{"formula": "bare Al(111)", "case": "band of the antisymmetric N-C stretch of CH3 bonded to N (mixed with the rock of CH3 bonded to N; the higher in wavenumber of 2 such; 4 modes per cell) at the reacting site after the step Hf(NMe2)4 → Hf(NMe2)3* + NMe2*, 1.1 nm² cell", "xc": "r2SCAN+rVV10", "remark": "not checked against measurements; the product may have lower forms", "IR intensity per cell with the field normal to the surface [km/mol]": 2.3}
{"formula": "clean Si(001)-2×1", "case": "band of the antisymmetric deformation of SiH3 bonded to Si (2 modes per cell) at the reacting site after the step SiH4(g) → SiH3* + H* (at the two atoms of one dimer (bare Si and bare Si)), 2.4 nm² cell", "xc": "r2SCAN+rVV10", "remark": "not checked against measurements; the product may have lower forms", "IR intensity per cell with the field normal to the surface [km/mol]": 3.4}
{"formula": "unfunctionalized ZrN(100)", "case": "ordered monolayer of the thiol C8H18S (R-SH → RS* + ½ H2, R = octyl), coverage 3.82 molecules nm⁻², 2 per surface cell", "xc": "r2SCAN+rVV10 on rev-vdW-DF2 geometries", "remark": "this kind of calculation missed its lab check; such changes were mostly too negative", "ΔΦ [eV]": 1.10}
{"formula": "aluminum nitride", "case": "V(N)–Ca(Al) pair, charge +1, spin 1/2, about Cs symmetry, nucleus: N with 4 Al at 1.82 to 1.90 Å, 1.82 Å from the atom with the most spin, mean of 2 alike", "xc": "HSE06", "smallest-magnitude principal value of the ¹⁴N hyperfine tensor [MHz]": 4.81, "¹⁴N HFC principal value Aii (second largest in magnitude) [MHz]": 4.85, "A(¹⁴N) principal value (largest in magnitude) [MHz]": 9.83, "core spin-polarisation contribution to the ¹⁴N Fermi contact term [MHz]": -1.46}
{"formula": "MgZnO2", "sg": "Pmc2_1", "case": "Mn(Mg), ordered alloy", "xc": "HSE06", "remark": "this method missed its lab check", "highest thermodynamically stable charge state [e]": 2, "minimum stable charge q_min [e]": 0.00}
{"formula": "indium vacancy near the interface of (110)-oriented In0.5Ga0.5As with Al2O3", "case": "7.0 Å into In0.5Ga0.5As from interface 2, lower (110) face of In0.5Ga0.5As against Al2O3, site bonded to 4 As", "xc": "HSE06", "remark": "one site in one model; the defect moves or rebonds away from this site; this method missed its lab check; includes rebonding", "mass-weighted atomic displacement on charge capture or emission, ΔQ (+3/+1) [amu^½ Å]": 33.5}
{"formula": "bare m-HfO2(001) surface", "case": "ordered monolayer of the alcohol C10H5F17O (R-OH → RO* + H*, R = 1H,1H,2H,2H-perfluorodecyl, H* on a surface anion), coverage 1.9 molecules nm⁻², 1 per surface cell", "xc": "rev-vdW-DF2", "remark": "the reference surface relaxed to a lower form", "number of gauche defects in the chains [per cell]": 0, "average number of bonds between adsorbate and surface, Nb [per molecule]": 1, "bond distance between the adsorbate O and the surface Hf [Å]": 2.01}
{"formula": "reaction SiCH3* + H* → CH4* + Si* on Mo/Si-terminated tetragonal MoSi2(110)", "xc": "harmonic transition-state theory on r2SCAN+rVV10//rev-vdW-DF2", "remark": "the same calculation in rev-vdW-DF2 missed its lab check on barriers", "log₁₀(k1/s⁻¹), forward step, per site with θ = 1 for each adsorbed reactant, T = 200 °C": -13.6, "log₁₀(k1/s⁻¹), forward step, per site with θ = 1 for each adsorbed reactant, T = 300 °C": -9.0, "log₁₀(k1/s⁻¹), forward step, per site with θ = 1 for each adsorbed reactant, T = 400 °C": -5.8, "log10 of the reverse rate constant in s⁻¹ at 300 °C, per site at unit coverages": -8.2}